Calculated properties

Calculations on monoclinic MgZn$_{2}$O$_{3}$ [Cm] (Cm-ordered, unlike-pair fraction 44%) with MACE-MPA-0 (machine-learned potential) yield a total energy with respect to the Cm configuration with 39% unlike-atom pairs of -1.862 meV/atom.

Calculations on monoclinic GaAl$_{2}$N$_{3}$ [Cm] (Cm-ordered, unlike-pair fraction 50%) with revPBE+D3 (remark: doubtful: it includes the strain energy of another functional's geometry) yield a total energy with respect to the Cm configuration with 39% unlike-atom pairs of -3.317 meV/atom.

Calculations on monoclinic ordered Cd$_{0.5}$Hg$_{0.5}$Te [Cm] with r²SCAN+D3(BJ) yield a total energy with respect to the Cm configuration with 39% unlike-atom pairs of 0.403 meV/atom.